Computed values

| Formula | Space group | Case | Functional | Remark | Result | lab value |
|---|---|---|---|---|---|---|
| trigonal ordered PtS1.5Te0.5 | P3m1 | N-for-S substitution (site 2 of 3), 1 of 12 replaced | PET-OMat-S (machine-learned potential) | doubtful: it includes the strain energy of another functional's geometry | energy of substitution 3.33 eV | - |
| chalcopyrite In0.5Ga0.5P | I-42d | (110) face, thickness t = 4.0 Å | DFT-PBEsol | - | calculated energy gap 1.75 eV | bulk In0.5Ga0.5P (phase not stated): band gap = 1.8 eV |